Computed values

Calculations on a neutral N vacancy (next to 6 Sc) in Sc2InN3 (P-3m1) (24-atom cell, from the pure elements) with PBEsol yield an E<sub>f</sub> of 4.24 eV.
With r²SCAN, we obtain for a neutral tin-on-sulfur antisite defect in a sheet of SnHfS<sub>2</sub>Se<sub>2</sub> (36 atoms per supercell, pure elements as reference) (remark: doubtful: it includes the strain energy of another functional's geometry) an E<sub>f</sub> of 2.00 eV.
With RPBE, we obtain for a neutral vacant nitrogen site (next to 2 Hf, 2 Nb and 2 Zr) in monoclinic NbZr<sub>3</sub>Hf<sub>2</sub>N<sub>6</sub> (P2/m, monoclinic) (24 atoms per supercell, pure elements as reference) (remark: doubtful: it includes the strain energy of another functional's geometry) an E<sub>f</sub> of 2.05 eV.
Calculations on a neutral vacant sulfur site (site 1 of 2) in rhombohedral Zn<sub>3</sub>S<sub>2</sub>Se (R3m, rhombohedral) (24 atoms per supercell, pure elements as reference) with PBE (remark: doubtful: it includes the strain energy of another functional's geometry) yield an E<sub>f</sub> of 3.35 eV.
Calculations on a neutral silicon-on-germanium antisite defect (site 1 of 6) in triclinic Ge<sub>3</sub>Si<sub>4</sub> (P1, triclinic) (28-atom simulation cell, Si-rich chemical potentials) with r²SCAN yield an E<sub>f</sub> of 0.02 eV.
Calculations on a neutral vacant phosphorus site in tetragonal Ga<sub>2</sub>PAs (P-4m2, tetragonal) (32 atoms per supercell, pure elements as reference) with PBE yield an E<sub>f</sub> of 3.09 eV.
With PET-MAD-S 1.6 (machine-learned potential), we obtain for a neutral bismuth-on-antimony antisite defect in a sheet of Bi<sub>4</sub>Sb<sub>2</sub>Te<sub>9</sub> (30 atoms per supercell, pure elements as reference) an E<sub>f</sub> of -0.35 eV.
Calculations on a neutral aluminum-on-arsenic antisite defect (site 3 of 4) in monoclinic Al<sub>3</sub>In<sub>2</sub>As<sub>4</sub>Sb (Cm, monoclinic) (30 atoms per supercell, pure elements as reference) with PBE+D4 (remark: doubtful: it includes the strain energy of another functional's geometry) yield an E<sub>f</sub> of 2.47 eV.
With rSCAN, we obtain for a neutral vacant palladium site (next to 3 Ag, 3 Pd and 5 Sn) in trigonal Sn<sub>2</sub>AgPd<sub>2</sub> (P3m1, trigonal) (30 atoms per supercell, pure elements as reference) (remark: doubtful: it includes the strain energy of another functional's geometry) an E<sub>f</sub> of 0.70 eV.
With r²SCAN, we obtain for a neutral vacant tin site in orthorhombic SnSrS<sub>3</sub> (Pnma, orthorhombic) (40 atoms per supercell, pure elements as reference) an E<sub>f</sub> of 3.78 eV.
Calculations on a neutral vacant tungsten site in hexagonal MoWN<sub>2</sub> (P-6m2, hexagonal) (36 atoms per supercell, pure elements as reference) with PBEsol yield an E<sub>f</sub> of -1.40 eV.
Calculations on a neutral vacant zinc site (site 1 of 2) in monoclinic Zn<sub>2</sub>CdMg<sub>3</sub>O<sub>6</sub> (Cm, monoclinic) (36 atoms per supercell, pure elements as reference) with PBEsol+D3(BJ) (remark: doubtful: it includes the strain energy of another functional's geometry) yield an E<sub>f</sub> of 6.31 eV.
With r²SCAN, we obtain for a neutral vacant carbon site in tetragonal Sn<sub>2</sub>CGe (P-4m2, tetragonal) (32 atoms per supercell, pure elements as reference) an E<sub>f</sub> of -1.37 eV.
With PBEsol, we obtain for a neutral vacant titanium site in FeB-type TiSi (Pnma, orthorhombic) (32-atom simulation cell, Ti-rich chemical potentials) an E<sub>f</sub> of 3.47 eV.
Calculations on a neutral In vacancy in InPS4 (I-4) (30-atom cell, from the pure elements) with MACE-MPA-0 (machine-learned potential) yield an E<sub>f</sub> of 3.70 eV.
With PET-OMAD-S (machine-learned potential), we obtain for a neutral Se vacancy in β-AuSe (C2/m) (36-atom cell, Se-rich) (remark: doubtful: it includes the strain energy of another functional's geometry) an E<sub>f</sub> of 1.81 eV.
Calculations on a neutral vacant oxygen site in low cristobalite (SiO<sub>2</sub>) (24-atom simulation cell, Si-rich chemical potentials) with r²SCAN (remark: doubtful: it includes the strain energy of another functional's geometry) yield an E<sub>f</sub> of 1.05 eV.
With LDA, we obtain for a neutral vacant nitrogen site (next to 3 Sc and 3 Y) in triclinic ScYN<sub>2</sub> (P-1, triclinic) (24 atoms per supercell, pure elements as reference) an E<sub>f</sub> of 3.94 eV.
Calculations on a neutral vacant indium site in monoclinic AlInCdO<sub>4</sub> (Cm, monoclinic) (28-atom supercell, -1.6% in-plane biaxial strain, (11-20)-oriented in the ordered crystal's frame, pure-element reservoirs) with PBEsol yield an E<sub>f</sub> of 8.52 eV.
Calculations on a neutral vacant nickel site in cubic Ni<sub>3</sub>Zr<sub>3</sub>Sb<sub>4</sub> (I-43d, cubic) (40 atoms per supercell, pure elements as reference) with PBEsol yield an E<sub>f</sub> of 1.30 eV.
Calculations on a neutral S-on-Pt antisite (next to 2 S and 4 Se) in Pt2SSe3 (Cm) (36-atom cell, from the pure elements) with PBEsol (remark: doubtful: it includes the strain energy of another functional's geometry) yield an E<sub>f</sub> of 1.70 eV.
With r2SCAN+rVV10, we obtain for a neutral S vacancy (next to 3 Sc) in S2 Sc1 Se2 V1 (P3m1) (24-atom cell, chemical potentials of the pure elements) (remark: doubtful: it includes the strain energy of another functional's geometry) an E<sub>f</sub> of 1.23 eV.
With PBEsol, we obtain for a neutral In vacancy (site 1 of 2) in In2GaAlP4 (I-4) (32-atom cell, from the pure elements) an E<sub>f</sub> of 4.18 eV.
With SevenNet-l3i5 (machine-learned potential), we obtain for a neutral vacant aluminum site in rhombohedral AlCo (R-3m, rhombohedral) (32-atom simulation cell, Co-rich chemical potentials) an E<sub>f</sub> of 1.70 eV.